Computed values

HSE06 (relaxed in HSE06) predicts that oxygen vacancy in amorphous indium–gallium–zinc oxide (In:Ga:Zn atomic ratio 1:3:2) (remark: a learned potential made the glass; not checked against measurements; the RPA puts such levels lower in energy) has a standard deviation over sites of the transition level (+2/0) of 0.36 eV, a standard deviation over sites of the transition level (+2/0, after any downhill hop at each charge) of 0.38 eV and a standard deviation over sites of the transition level (+2/0, with both charges kept at one site) of 0.37 eV.